PTeAsSe2, freestanding sheet, uniaxial ΔL/L_0 = +1.5% along the in-plane direction orthogonal to a shortest lattice vector by GGA-PBE => total energy per atom referenced to zero strain 0.347 meV/atom, uniaxial stress (tension positive) 0.233 N/m
HfTiV2O8 (hafnium titanium vanadium oxide) in Pm, under biaxial strain of +0.8% in the (010) plane by GGA-PBE => total magnetic moment per atom 0.17 μB per atom
Ge2SSe in P2_1/m, -1.6% uniaxial strain parallel to [100] by GLLB-SC => m_h* (harmonic average over directions) 0.474 m_e
Li2MnV3O8 (lithium manganese vanadium oxide) in R-3m, external pressure of 2 GPa by MACE-MPA-0 (machine-learned potential) => enthalpy difference with respect to the R3m structure 19.44 meV/atom
Li2BrCl in Imma by r²SCAN => energy relative to the ordered P4/mmm structure -2.873 meV/atom
Zn5S3Se2 in R3m by HSE => theoretical minimum vertical band gap 2.744 eV
Chevrel phase Mo6CaS8, -0.8% uniaxial strain parallel to [0001] by GGA-PBEsol => total energy per atom referenced to zero strain 0.726 meV/atom, uniaxial stress (tension positive) -1.552 GPa
HfZrTi2O8 in C222, -1.5% uniaxial strain along [010] by GGA-PBE => mean atomic volume 13.0 Å³/atom